At the r2SCAN with HSE06 band edges level, N_O in MgHf2O5 in No. 63 (crystallographic site 8f, atomic coordinates (0, 0.31, 0.07)) (remark: further charges may be stable) shows a transition level ε(+3/+2) measured from the VBM of 0.44 eV, a transition level ε(+3/+2) measured down from the CBM of 6.01 eV, a transition level ε(+2/0) measured from the VBM of 1.28 eV, a transition level ε(+2/0) measured down from the CBM of 5.17 eV, a transition level ε(0/-1) measured from the VBM of 2.13 eV and a transition level ε(0/-1) measured down from the CBM of 4.32 eV.

At the HSE06 level, O vacancy in NiAs-type BaO in P63/mmc (remark: further charges may be stable) shows a transition level ε(+2/+1) measured from the VBM of 2.15 eV, a transition level ε(+2/+1) measured down from the CBM of 1.66 eV, a transition level ε(+1/0) measured from the VBM of 3.34 eV and a transition level ε(+1/0) measured down from the CBM of 0.47 eV.